Simulation summary

We ran rev-vdW-DF2 on O occupying a subsurface interstitial site under the tetragonal MoSi₂(110) surface with mixed Mo/Si termination (O in its lowest-energy position at 2.15–4.3 Å depth, 1.9 atoms nm⁻²) (remark: this method missed its lab check on pure metals) and found that its O absorption energy relative to H₂O(g) − H₂(g) (negative if exothermic) is 2.74 eV and its ΔE vs. O(ads) is 3.78 eV.
When atomic chlorine incorporated interstitially just below the (100)-oriented W surface (Cl in its lowest-energy position at 2.15–4.3 Å depth, 1.2 atoms nm⁻²) is calculated with rev-vdW-DF2 (remark: this method missed its lab check on pure metals), the absorption energy E_abs of Cl referenced to HCl(g) − 1/2 H₂(g) (negative when exothermic) is 8.08 eV and the ΔE vs. Cl(ads) is 10.44 eV.
We ran BEEF-vdW on rescaled rev-vdW-DF2 geometries on atomic fluorine incorporated interstitially just below the (100)-oriented Mo surface (F in its lowest-energy position at 2.15–4.3 Å depth, 1.3 atoms nm⁻²) (remark: the same calculation in rev-vdW-DF2 missed its lab check on pure metals) and found that its absorption energy E_abs of F referenced to HF(g) − 1/2 H₂(g) (negative when exothermic) is 4.23 eV and its ΔE vs. F(ads) is 5.89 eV.